First-principles data

At the r2SCAN+rVV10 on r2SCAN geometries level, interstitial Co in amorphous Ta2O5 (q = +2 e, averaged over the simulation cells) (remark: not checked against measurements; a learned potential made the glass) shows a migration energy barrier to a distance of 10 Å, referenced to the lowest site of 1.42 eV.

At the r²SCAN level, interstitial Ba in amorphous La2O3 (q = +2 e, averaged over the simulation cells) (remark: not checked against measurements; a learned potential made the glass; the glass settles at the lowest site, which raises the barrier; a lower path may be missing) shows a migration energy barrier to a distance of 10 Å, referenced to the lowest site of 4.13 eV.

According to DD-PBE0 on r2SCAN geometries, an additional Rh atom in organosilicate glass (SiCOH) containing one CH3 group for every three Si (q = 0 e, averaged over the simulation cells) (remark: not checked against measurements; the glass is a bond-switching model) has a migration energy barrier to a distance of 10 Å, referenced to the lowest site of 1.23 eV.

According to r2SCAN+rVV10 on r2SCAN geometries, an extra Al atom in amorphous MgAl2O4 (charge +3, mean over cells) (remark: not checked against measurements; a learned potential made the glass; a lower path may be missing) has a migration energy barrier to a distance of 10 Å, referenced to the lowest site of 3.23 eV.

According to DD-PBE0 on r2SCAN geometries, an extra Ag atom in amorphous SiOₓ with x = 1.5 (q = 0 e, averaged over the simulation cells) (remark: not checked against measurements; the glass is a bond-switching model; charge or spin leaves the guest in some cells) has a migration energy barrier to a distance of 10 Å, referenced to the lowest site of 1.16 eV.

According to DD-PBE0 on r2SCAN geometries, an added nickel atom in amorphous SiO2 with OH/Si = 1/6 (q = +1 e, averaged over the simulation cells) (remark: not checked against measurements; the glass is a bond-switching model) has a migration energy barrier to a distance of 10 Å, referenced to the lowest site of 1.02 eV.

At the HSE06 on r2SCAN geometries level, an extra Rh atom in amorphous SiOₓ with x = 1.5 (q = +1 e, averaged over the simulation cells) (remark: not checked against measurements; the glass is a bond-switching model; charge or spin leaves the guest in some cells; an electronic state is unsure; a lower path may be missing) shows a migration energy barrier to a distance of 10 Å, referenced to the lowest site of 3.38 eV.

According to PBEsol on r2SCAN geometries, an additional W atom in organosilicate glass (SiCOH) containing one CH3 group for every three Si (q = 0 e, averaged over the simulation cells) (remark: not checked against measurements; the glass is a bond-switching model; an electronic state is unsure; a saddle is unconfirmed; a lower path may be missing) has a migration energy barrier to a distance of 10 Å, referenced to the lowest site of 3.45 eV.

At the PBEsol on r2SCAN geometries level, interstitial Co in amorphous As2Se3 (q = +1 e, averaged over the simulation cells) (remark: the same calculation in r2SCAN missed its lab check; a learned potential made the glass; the guest binds to a flaw of the glass in some cells; a lower path may be missing) shows a migration energy barrier to a distance of 10 Å, referenced to the lowest site of 1.05 eV.

At the r2SCAN+rVV10 on r2SCAN geometries level, an interstitial Ru atom in porous organosilicate glass (SiCOH) with two methyls per three Si atoms (q = +1 e, averaged over the simulation cells) (remark: not checked against measurements; the glass is a bond-switching model) shows a migration energy barrier to a distance of 10 Å, referenced to the lowest site of 0.83 eV.

At the HSE06 on r2SCAN geometries level, H-free amorphous silicon oxycarbide (9% C) with one extra Mg atom (q = 0 e, averaged over the simulation cells) (remark: not checked against measurements; the glass is a bond-switching model; a lower path may be missing) shows a migration energy barrier to a distance of 10 Å, referenced to the lowest site of 2.95 eV.

According to r²SCAN, interstitial Rh in amorphous Ta2O5 (q = +2 e, averaged over the simulation cells) (remark: not checked against measurements; a learned potential made the glass) has a migration energy barrier to a distance of 10 Å, referenced to the lowest site of 1.75 eV.

At the r2SCAN+rVV10 on r2SCAN geometries level, an excess Co atom in BPSG with B:P:Si = 3:2:14 (q = 0 e, averaged over the simulation cells) (remark: not checked against measurements; the glass is a bond-switching model) shows a migration energy barrier to a distance of 10 Å, referenced to the lowest site of 2.13 eV.

According to DD-PBE0 on r2SCAN geometries, interstitial Mo in amorphous ZnSnO3 (q = +5 e, averaged over the simulation cells) (remark: not checked against measurements; a learned potential made the glass; charge or spin leaves the guest in some cells; an electronic state is unsure; a saddle is unconfirmed; a lower path may be missing) has a migration energy barrier to a distance of 10 Å, referenced to the lowest site of 8.02 eV.

According to DD-PBE0 on r2SCAN geometries, an extra Mo atom in amorphous SiOₓ with x = 1.5 (q = 0 e, averaged over the simulation cells) (remark: not checked against measurements; the glass is a bond-switching model; an electronic state is unsure) has a migration energy barrier to a distance of 10 Å, referenced to the lowest site of 3.70 eV.

At the DD-PBE0 on r2SCAN geometries level, interstitial Mo in amorphous TiSi2O6 (q = 0 e, averaged over the simulation cells) (remark: not checked against measurements; a learned potential made the glass; charge or spin leaves the guest in some cells; an electronic state is unsure) shows a migration energy barrier to a distance of 10 Å, referenced to the lowest site of 2.66 eV.

According to PBEsol on r2SCAN geometries, one Ni interstitial in organosilicate glass (SiCOH) with one CH3 per Si (q = 0 e, averaged over the simulation cells) (remark: not checked against measurements; the glass is a bond-switching model) has a migration energy barrier to a distance of 10 Å, referenced to the lowest site of 1.05 eV.

According to r²SCAN, interstitial Ga in amorphous ZrO2 (q = +3 e, averaged over the simulation cells) (remark: not checked against measurements; a learned potential made the glass) has a migration energy barrier to a distance of 10 Å, referenced to the lowest site of 3.62 eV.

At the r2SCAN+rVV10 on r2SCAN geometries level, an interstitial Ti atom in Si-rich hydrogenated amorphous silicon nitride (a-SiN:H) containing 13 at.% H (q = +1 e, averaged over the simulation cells) (remark: not checked against measurements; the glass is a bond-switching model) shows a migration energy barrier to a distance of 10 Å, referenced to the lowest site of 3.10 eV.

According to r2SCAN+rVV10 on r2SCAN geometries, one Ti interstitial in organosilicate glass (SiCOH) with one CH3 per Si (q = +1 e, averaged over the simulation cells) (remark: not checked against measurements; the glass is a bond-switching model; a saddle is unconfirmed; an electronic state is unsure; a lower path may be missing) has a migration energy barrier to a distance of 10 Å, referenced to the lowest site of 1.97 eV.